DFT results

When orthorhombic Ga5N6Sc in Pmm2 (cell parameters taken from Ga5AlN6) is calculated with GFN1-xTB (tight binding), the bulk elastic modulus is 85 GPa.
When tetragonal Co5Mn4 in I4/mmm is calculated with DFT (r2SCAN), the bulk elastic modulus is 147 GPa.
When tetragonal Mo5Ta3 in P4/mmm is calculated with hybrid DFT (HSE06), the bulk elastic modulus is 257 GPa.
We ran hybrid DFT (HSE06) on trigonal Cs2O4ScY in P-3m1 and found that its bulk elastic modulus is 92 GPa.
When PbMgAsO4F in C2/c is calculated with SevenNet-0 (machine-learned potential), the bulk elastic modulus is 78 GPa.
We ran DFT (PBEsol) on rhombohedral In2MgZn in R-3m and found that its bulk elastic modulus is 49 GPa.
When rhombohedral Mn2O6TiZn in R3 is calculated with DFT (r2SCAN), the bulk elastic modulus is 180 GPa.
We ran DFT (PBEsol) on tetragonal Ge3Mg4Sr in P4/mmm and found that its bulk elastic modulus is 51 GPa.